## orthorhombic B2FeNi [Imma, orthorhombic]
MS2 results
magnetization M: 0.2 μB/atom

## orthorhombic ordered Sn0.5Si0.5O2 [Cmmm, orthorhombic]
HSE06 results
theoretical bandgap: 3.8 eV

## Li4BN2Cl [P4/mmm]
PBEsol results
lowest q = 0 optical phonon frequency ν_opt (minus sign if imaginary): 163.0 cm^-1

## ZnCdSeTe [Pmm2]
PBEsol results
theoretical bandgap: 0.3 eV